Computed values

When CdHgSeTe (space group P-6m2) is calculated with v2-sregTM (remark: doubtful: the gap is so narrow that the bands may be inverted), the m_e* is 0.16 m₀. When Cs2ZrCl6 (space group P-3m1) is calculated with HSE12+SOC, the bulk modulus K is 10 GPa. When SnSi3 (space group P3m1) (at 4 GPa) is calculated with GGA-PBEsol, the atomic volume is 22.1 A^3/atom. When Sc4TiVNi6 (space group C2/m) (at 10 GPa) is calculated with r2SCAN meta-GGA, the maximum first-shell Ti–neighbour separation r_max is 2.553 angstrom and the relative volume change is -6.845 %.